* monoclinic hafnium(IV) oxide (P2₁/c, monoclinic), defect pair of substitutional W on the Hf site and substitutional Si on the Hf site (W_{Hf}–Si_{Hf}), net spin 2 μB at charge 0 and 1 μB at charge -1, in a metastable form at charge -1: DD-r²SCAN (remark: such barriers missed their lab check, and real ones can be far lower) Marcus barrier for electron capture in charge state 0 0.00 eV
* tetragonal PbTiO3 (P4mm), vanadium (V, which isn't a vacancy) on Ti's site: r²SCAN with HSE06 band edges (remark: a further charge may be stable; this method missed its lab check) q_max (stable charge states) 1 e, lower end of the stable charge-state range 0.00 e
* H:Si(100)-2×1 with both atoms of every dimer singly terminated, reaction Si-H* + Si3H8 → Si-SiH2(SiH3)* + SiH4 (ligand exchange on a hydrogen-ended surface), 1.18 nm² cell: HSE06-D3(BJ)//r²SCAN+rVV10 with a CCSD(T) cluster correction (remark: not checked against measurements) binding energy of the reactant to the surface (negative if bound) -0.61 eV, E_rxn (non-interacting reactants to non-interacting products) -0.55 eV, reaction energy ΔE_r before product desorption, referenced to the separated reactants -0.76 eV, ΔE for desorption of the volatile product 0.21 eV
* (101)-oriented alpha-cristobalite SiO₂ with a silanol number of 4.9 OH/nm2 (all single silanols), reaction Si-O-H* + ZrCl4 → Si-O-ZrCl3* + HCl (next cycle's ligand exchange; following O-H* + SiCl4 → O-SiCl3* + HCl and then O-SiCl3* + H2O → O-SiCl2(OH)* + HCl and then O-SiCl2(OH)* + H2O → O-SiCl(OH)2* + HCl and then O-SiCl(OH)2* + H2O → O-Si(OH)3* + HCl; the grafted Si is bonded to one O of the surface), 1.63 nm² cell: HSE06-D3(BJ)//r²SCAN+rVV10 (remark: not checked against measurements) binding energy of the reactant to the surface (negative if bound) -1.50 eV, E_rxn (non-interacting reactants to non-interacting products) -0.65 eV, reaction energy ΔE_r before product desorption, referenced to the separated reactants -0.94 eV, ΔE for desorption of the volatile product 0.29 eV